[HSE12s] rhombohedral Sb (space group R-3m, #166), magnesium at a substitutional site, on 1 of 32 sublattice sites: near-Fermi-level density of states (DOS, window half-width ≈ 0.4 eV) = 0.167 states/eV per atom
[mBEEF] Heusler NbRu2Al, substitutional bismuth on the niobium site, on 1 of 8 sublattice sites (remark: doubtful: it includes the strain energy of another functional's geometry): substitution energy E_sub = 2.94 eV
[DFT (r2SCAN)] Ag5Cu (space group Amm2, #38): unit-cell parameter a = 4.663 Å, unit cell dimension b = 2.884 Å, unit-cell edge length c = 14.66 Å, D_calc = 10.16 g/cm^3, average distance from each atom to its closest neighbor = 2.782 Å, shortest interatomic distance d_min = 2.758 Å
[HLE16] Ag2MnCr2S6 (space group C2/m, #12), (010) slab, film 10.2 angstroms in thickness: largest local magnetic moment (spin contribution) = 4.011 μ_B
[sX-LDA] Ga3AlP3Sb (space group R3m), (11-20) surface, 4.0 Å film: calculated minimum direct band gap = 2.223 eV
[DFT-PBEsol] PtSi, (110) film, about 8 Å thick: workfunction = 4.85 eV
[MACE-MPA-0+D3(BJ) (machine-learned potential)] SrO3 (space group Aea2, #41), (100) slab, film 8.8 angstroms in thickness: surface energy σ = 0.58 J/m^2
[hybrid DFT (HSE06)] VCuZn6 (space group P4/mmm, #123), neutral zinc antisite on the vanadium site, supercell size: 32 atoms, reference: pure elements (remark: doubtful: it includes the strain energy of another functional's geometry): E_f = -0.51 eV
[DFT (r2SCAN)] CsCuF3 (space group P4/mbm), (101) surface, 6.7 Å film: surface energy σ = 0.35 J/m^2
[hybrid DFT (HSE06)] TiCr2Mn (space group F-43m, #216), neutral manganese antisite on the chromium site (next to 4 Cr and 4 Mn), 32 atoms per supercell: near-Fermi-level density of states (DOS, window half-width ≈ 0.4 eV) = 0.589 states/eV per atom
[DFT (r2SCAN)] Pt6Ge3Si (space group C2/m, #12), substitutional gold on the platinum site (next to 3 Ge, 5 Pt and 2 Si), on 1 of 18 sublattice sites: near-Fermi-level density of states (DOS, window half-width ≈ 0.4 eV) = 0.326 states/eV per atom
[DFT-PBEsol] Tl2MnSnCl6 (space group R-3, #148), (10-10) slab, film 8.6 angstroms in thickness (remark: not the ground state): calculated E_g = 2.14 eV
[r2SCAN+D3(BJ)] In2S3 (space group Pbam, #55), two-dimensional structure, 1 ML: EA = 4.30 eV
[HSE06+D3] PdSe6I2 (space group P-1, #2), two-dimensional structure, 1 ML: EA = 4.13 eV
[DFT (r2SCAN)] Hf6TiMoC6N2 (space group Imm2, #44): calculated E_g = 0.00 eV
[r2SCAN+D3(BJ)] SiSbTe3 (space group R-3, #148): CBM effective mass = 0.14 m_0